First-principles data

Sc2ZrPdPt2 (No. 15), under biaxial strain of +1% in the (001) plane by SevenNet-0 (machine-learned potential) (remark: without LO-TO splitting) => highest zone-center phonon 188 cm⁻¹
CsNaSe (No. 131) by mBEEF => hole mass (harmonic mean over directions) 2.054 m_e
Ge3N4 (No. 220) by PBEsol => static dielectric constant 12.3; vs expt.: Ge3N4 (phase not stated): static permittivity = 6.5 (film)
MgCdRh2N2 (No. 123) by WC => formation energy -0.13 eV per atom